DFT results

MnCu (10-10) (R-3m), 3.5 Å film by rev-vdW-DF2 (remark: doubtful) → density of states within about 0.2 eV of the Fermi energy 1.790 states/eV per atom
NiAgCu2 (I-4m2) by r²SCAN → density of states within about 0.2 eV of the Fermi energy 0.446 states/eV per atom, average vF 6.055 10⁵ m/s
theta-TaN (P-6m2), (11-20) surface, 13.2 Å film by DFT-LDA → density of states within about 0.2 eV of the Fermi energy 0.380 states/eV per atom
1T-FeCl2 (P-3m1) by rev-vdW-DF2 → density of states within about 0.2 eV of the Fermi energy 0.806 states/eV per atom, average vF 1.482 10⁵ m/s, near-EF spin polarization -100 %, largest atomic spin magnetic moment 3.498 μ_B [measured: FeCl2 (hexagonal, R-3m): ordered moment = 4.4 μB (for Fe, neutron diffraction)]